Calculated properties

Crystal; Symmetry; System; Functional; Result
Ag2Hf(BO3)2; C2/m, no. 12; -; r²SCAN+rVV10; "mass density 6.63 g cm⁻³; energy relative to competing phases 51 meV atom⁻¹; cohesion energy 6.13 eV atom⁻¹"
Mn2PtBe2; Cmmm, no. 65; -; r²SCAN+rVV10; "highest magnetic moment on any atom 3.49 μ_B; magnetization 0.00 T; modulus of the electron spin polarization P(E_F) 0.0 %"
Cs5Ni4O9; Immm, no. 71; -; DFT-r2SCAN; "mass density 4.24 g cm⁻³; energy relative to competing phases 59 meV atom⁻¹; cohesion energy 3.89 eV atom⁻¹; electronic DOS g(E_F) 0.19 per eV per atom"
Mo3Se2I2; P1, no. 1; no spin; DFT-r2SCAN; enthalpy of formation -0.51 eV atom⁻¹